Computed values

Formula & Symmetry & Case & Theory & Remark & Result \\
\hline
Al & Fm-3m & random distribution of Nb on the Al sublattice, c = 2.9/100 per lattice site & PBEsol & - & atomic RMSD from ideal lattice sites 0.04 Å; maximum principal strain relative to the perfect crystal at equal volume, in any cell, ±2 percentage points 0.5 % \\
Ta & Im-3m & randomly placed interstitial F atoms, 6.0 per 100 lattice sites & PBEsol & - & atomic RMSD from ideal lattice sites 0.16 Å; maximum principal strain relative to the perfect crystal at equal volume, in any cell, ±2 percentage points 0.5 %; average number of Ta neighbors per interstitial atom 5.2 \\
TiSi2 & Fddd & randomly placed F atoms on Si sites, 6.2 per 100 lattice sites, or 9% of the Si sites & PBEsol & many defects may have changed form on relaxing & atomic RMSD from ideal lattice sites 0.25 Å; maximum principal strain relative to the perfect crystal at equal volume, in any cell, ±2 percentage points 0.7 % \\
Mo & Im-3m & randomly placed Hf atoms on Mo sites, 3.0 per 100 lattice sites & PBEsol & - & atomic RMSD from ideal lattice sites 0.03 Å; maximum principal strain relative to the perfect crystal at equal volume, in any cell, ±2 percentage points 0.1 % \\